Computed values

GaNi₅Mn₂ (space group I4/mmm, no. 139) by DFT-r2SCAN => bulk modulus 173 GPa
Ba2LaRuNb4O15 (space group P4/mbm) by DFT-r2SCAN => bulk modulus 167 GPa
MoInO₃ (space group P1̄, no. 2) by DFT-r2SCAN => bulk modulus 189 GPa
Ru₃LuB₂ (space group P6/mmm, no. 191) by DFT-r2SCAN => bulk modulus 244 GPa
V4O5 (space group I4/m) by r²SCAN+U => bulk modulus 185 GPa
MoSi (space group P4/nmm) by DFT-r2SCAN => bulk modulus 234 GPa
NiNb8Si2Te8 (space group I222) by r²SCAN+rVV10 => bulk modulus 40 GPa
Be₂Ni (space group P3̄m1, no. 164) by DFT-r2SCAN => bulk modulus 174 GPa
MgMnN2 (space group Pnma) by DFT-r2SCAN => bulk modulus 156 GPa
Bi3RhZrIr3O14 (space group C2/m) by DFT-r2SCAN => bulk modulus 215 GPa
V₂Ti₃ZnN₆ (space group Pc, no. 7) by DFT-r2SCAN => bulk modulus 248 GPa
AlFe₄NbTa₂ (space group P4/mmm, no. 123) by DFT-r2SCAN => bulk modulus 177 GPa
ZrY₂O₅ (space group Pnma, no. 62) by DFT-r2SCAN => bulk modulus 187 GPa
SnAlF₇ (space group Imma, no. 74) by DFT-r2SCAN => bulk modulus 38 GPa
MnCoO₄ (space group I4₁md, no. 109) by DFT-r2SCAN => bulk modulus 262 GPa
Ni₃Bi₃O₁₁ (space group Pn3̄, no. 201) by DFT-r2SCAN => bulk modulus 176 GPa